(100) Hg4PbSe5 surface [Imm2], 8.8 Å slab / HISS / ionisation energy 5.73 eV
ZrHfSSe3 [Cm], two-dimensional structure, 3-layer / DFT (LDA) / ionisation energy 5.89 eV
Rb2CdZn2S4 [C2/m], (010) surface, 7.7 Å film / DFT (LDA) / ionisation energy 4.97 eV
(001) PtGeTe surface [P2_13], 12.5 Å slab / DFT-HSE06 / ionisation energy 4.93 eV
Rb2KTcO4 [I-4], (100) surface, 6.3 Å film / DFT-PBEsol / ionisation energy 2.55 eV
Ba3SiO [Pnma], (001) surface, 3.7 Å film / DFT-r2SCAN / ionisation energy 2.08 eV
(010) Na3Fr2I5 surface [C2/m], 9.9 Å slab / DFT-HSE06 / ionisation energy 5.74 eV
Ga2GeS [I-42d], (110) surface, 11.9 Å film / DFT-PBEsol / ionisation energy 4.90 eV
(001) TlBeBr3 surface [C2/m], 5.4 Å slab / r²SCAN+rVV10 / ionisation energy 6.89 eV
(100) ordered TlBr0.8I0.2 surface [C2/m], 13.5 Å slab / DFT-PBEsol / ionisation energy 5.32 eV
Ti2TeSe6, substitutional vanadium impurity at the Te site in a sheet, 1 out of 5 / r²SCAN+D3(BJ) / ionisation energy 5.73 eV
(100) CuLaS2 surface [Pnma], 14.3 Å slab / DFT-PBEsol / ionisation energy 4.98 eV
InTe, neutral missing Te atom (V(Te)) in a sheet, 36 atoms/cell / DFT-PBEsol / ionisation energy 5.23 eV
(100) AgRbO2 surface [Cmcm], 11.6 Å slab / DFT-PBEsol / ionisation energy 3.96 eV
Ga5InTe4S2 [Cm], two-dimensional structure, 2-layer / HISS (remark: doubtful) / ionisation energy 5.91 eV
(11-20) Ga4N3P surface [R3m], 5.0 Å slab / DFT-PBEsol / ionisation energy 5.20 eV